Simulation summary

According to LAK on r²SCAN geometries, a Zn atom (bonded to 4 O; 3.61 Å from the defect) at an O vacancy (charge 0; the missing O was bonded to 1 Ga and 3 Zn; nearest metals Ga at 1.4 Å, Zn at 2.0 Å, Zn at 2.4 Å, Zn at 2.5 Å and Ga at 3.4 Å) in amorphous Ga-Zn oxide (Ga:Zn = 1:2) (remark: such values missed their lab check; a learned potential made the glass; includes a lasting rearrangement of the glass) has a C_Q(⁶⁷Zn) of 4.9 MHz.